bare (10-10) face of ruthenium, reaction Hf(NMe2)4 → C8H23HfN4* + H* (by C-H scission; Hf(NMe2)4 = tetrakis(dimethylamido)hafnium), 0.92 nm² of surface per supercell | r2SCAN+rVV10 (remark: this method missed its lab check on barriers; crowded by its periodic images; its electronic state is in doubt; r2SCAN+rVV10's magnetism here may be an artefact) | activation energy E_a referenced to the adsorbed state 0.29 eV | energy of the transition state with respect to the separated reactants -4.35 eV
methylated amorphous SiO2 (a model of SiOCH), with 2.8 Si-CH3 and 1.4 OH per nm², carrying the product of O-H* + Mo(MeCp)(CO)2(NO) → O-Mo(CO)2(NO)* + MeCpH, reaction Mo(CO)2(NO)* + H2 → Mo(CO)(NO)(H2)* + CO, 1.45 nm² of surface per supercell | rev-vdW-DF2//r2SCAN+rVV10 (remark: not checked against measurements; one patch of a glass that a learned potential made; the slab may have a lower form) | reaction energy with the products still adsorbed, referenced to the separated reactants 1.30 eV | ΔE, separated reactants → separated products 1.38 eV | ΔE_des (gaseous product) 0.08 eV
m-HfO2(-111) with surface hydroxyls present as bridging OH (2.3 nm⁻²) and terminal OH (2.3 nm⁻²), tetrakis(dimethylamido)hafnium adsorbed on a full inhibitor layer of aniline (bound by aniline + OH* → C6H6N* + H2O; 4.6 per nm²), 1.31 nm² of surface per supercell | HSE06-D3(BJ)//r2SCAN+rVV10 (remark: not checked against measurements) | non-dissociative adsorption energy (negative if bound) -0.70 eV
bare TiN(100), reaction MoO2Cl2 → MoO2Cl* + Cl* at a full inhibitor layer of 1,3-diisopropylimidazol-2-ylidene (bound by IiPr → C9H15N2* + ½ H2; 1.7 per nm²), 1.78 nm² cell, gas at 10 Pa | transition-state theory on r2SCAN+rVV10 (remark: not checked against measurements; from a constrained structure, not a true saddle; its electronic state is in doubt; with estimated vibrations) | activation energy of the reaction from the adsorbed state, from the local Arrhenius slope at 400 °C 0.61 eV | log10(ν / s⁻¹) of the reaction out of the adsorbed state at 400 °C 13.2 | log10 k_fwd (k_fwd in s⁻¹, adsorbed reactant) at 400 °C 8.6 | log10 of the rate constant of the reverse reaction in s⁻¹ at 400 °C 10.3 | base-10 logarithm of the per-site forward rate in s⁻¹ at 400 °C, assuming no reverse reaction 4.2